| compound | space group | case | method | remark | result |
|---|---|---|---|---|---|
| 3C-SiC | - | C-site H, neutral, off-center H, 1 unpaired electron, defect concentration 1×10²⁰ cm⁻³ | PBEsol (partly with r2SCAN force constants) + T-matrix and Boltzmann transport | the same calculation in r2SCAN missed its lab check; leaves out scattering by the defect's spin or reorientation; from a small supercell, whose images affect the defect strongly | mean phonon relaxation rate due to defect scattering at 2 THz 0.99 ns⁻¹; mean phonon relaxation rate due to defect scattering at 3 THz 7.2 ns⁻¹; mean phonon relaxation rate due to defect scattering at 4 THz 54 ns⁻¹; mean phonon relaxation rate due to defect scattering at 6 THz 210 ns⁻¹; mean phonon relaxation rate due to defect scattering at 8 THz 160 ns⁻¹; mean phonon relaxation rate due to defect scattering at 12 THz 130 ns⁻¹ |
| zinc-blende BAs | - | B-site Cr, q = +1, S = 2/2, without phonon–carrier scattering, n_def = 1×10²⁰ cm⁻³ | PBEsol (partly with r2SCAN force constants) + T-matrix and Boltzmann transport | the same calculation in r2SCAN missed its lab check on dopants that give free carriers; leaves out scattering by the defect's spin or reorientation; from a small supercell, whose images affect the defect strongly | mean phonon relaxation rate due to defect scattering at 1.5 THz 1.2 ns⁻¹; mean phonon relaxation rate due to defect scattering at 2 THz 6.4 ns⁻¹; mean phonon relaxation rate due to defect scattering at 3 THz 200 ns⁻¹; mean phonon relaxation rate due to defect scattering at 4 THz 120 ns⁻¹; mean phonon relaxation rate due to defect scattering at 6 THz 68 ns⁻¹; mean phonon relaxation rate due to defect scattering at 8 THz 50 ns⁻¹ |
| β-Ga2O3 | C2/m | vacancy on O's site, threefold (two octahedral Ga neighbors) O site, charge +2, no free-carrier scattering, 1e20 defects/cm³ | HSE06 (partly with r2SCAN force constants) + T-matrix and Boltzmann transport | the same calculation in r2SCAN missed its lab check on dopants that give free carriers; the defect's scattering is probably a little low; a lower structure may have been missed; this charge state may not be the stable one | mean phonon relaxation rate due to defect scattering at 1.5 THz 19 ns⁻¹; mean phonon relaxation rate due to defect scattering at 2 THz 190 ns⁻¹; mean phonon relaxation rate due to defect scattering at 3 THz 140 ns⁻¹; mean phonon relaxation rate due to defect scattering at 4 THz 140 ns⁻¹; mean phonon relaxation rate due to defect scattering at 6 THz 140 ns⁻¹ |
| C | Fd-3m | substitutional B dopant, charge-neutral paramagnetic centers with 1 unpaired electron, N_def = 1×10^20 cm^-3 | HSE06 (partly with r2SCAN force constants) + T-matrix and Boltzmann transport | the same calculation in r2SCAN missed its lab check; leaves out scattering by the defect's spin or reorientation; the change in the bonds probably reaches beyond the atoms calculated; rough, as its electronic state depends on the k-points; the force constants are rough | mean phonon relaxation rate due to defect scattering at 4 THz 0.18 ns⁻¹; mean phonon relaxation rate due to defect scattering at 6 THz 0.81 ns⁻¹; mean phonon relaxation rate due to defect scattering at 8 THz 2.3 ns⁻¹; mean phonon relaxation rate due to defect scattering at 12 THz 11 ns⁻¹; mean phonon relaxation rate due to defect scattering at 16 THz 54 ns⁻¹; mean phonon relaxation rate due to defect scattering at 24 THz 51 ns⁻¹ |
| wurtzite ZnO | P63mc | As on O's site, neutral, 1 unpaired electron, 1e20 defects/cm³ | HSE06 (partly with r2SCAN force constants) + T-matrix and Boltzmann transport | the same calculation in r2SCAN missed its lab check; leaves out scattering by the defect's spin or reorientation; the longest shear waves are probably too slow | mean phonon relaxation rate due to defect scattering at 0.5 THz 0.33 ns⁻¹; mean phonon relaxation rate due to defect scattering at 1 THz 6.6 ns⁻¹ |
| c-Si | - | substitutional Li dopant, q = -1, S = 2/2, without phonon–carrier scattering, n_def = 1×10²⁰ cm⁻³ | HSE06 (partly with r2SCAN force constants) + T-matrix and Boltzmann transport | the same calculation in r2SCAN missed its lab check on dopants that give free carriers; leaves out scattering by the defect's spin or reorientation; rough, as its electronic state depends on the k-points; rough, as an atom is too loosely held to be harmonic | mean phonon relaxation rate due to defect scattering at 1 THz 350 ns⁻¹; mean phonon relaxation rate due to defect scattering at 1.5 THz 7.7 ns⁻¹; mean phonon relaxation rate due to defect scattering at 2 THz 29 ns⁻¹; mean phonon relaxation rate due to defect scattering at 3 THz 290 ns⁻¹; mean phonon relaxation rate due to defect scattering at 4 THz 150 ns⁻¹; mean phonon relaxation rate due to defect scattering at 6 THz 150 ns⁻¹ |
| zinc-blende GaAs | - | interstitial Ni atom, neutral defects at 1e20 cm⁻³ | HSE06 (partly with r2SCAN force constants) + T-matrix and Boltzmann transport | the same calculation in r2SCAN missed its lab check | mean phonon relaxation rate due to defect scattering at 0.5 THz 0.021 ns⁻¹; mean phonon relaxation rate due to defect scattering at 1 THz 0.55 ns⁻¹; mean phonon relaxation rate due to defect scattering at 1.5 THz 8.0 ns⁻¹; mean phonon relaxation rate due to defect scattering at 2 THz 61 ns⁻¹; mean phonon relaxation rate due to defect scattering at 3 THz 71 ns⁻¹; mean phonon relaxation rate due to defect scattering at 4 THz 18 ns⁻¹ |